Calculated properties

MoVC (space group P21/m)
functional: DFT (PBEsol)
E_f: -0.4 eV/atom

AgIrS2 (space group #166)
functional: SCAN
remark: doubtful: it includes the strain energy of another functional's geometry
E_f: -0.4 eV/atom

Ti5AlMo3Ni3 (space group Cmm2)
functional: DFT (PBEsol)
E_f: -0.3 eV/atom

Ti2Si3C5 (space group #156)
functional: DFT-LDA
remark: doubtful: it includes the strain energy of another functional's geometry
E_f: -0.1 eV/atom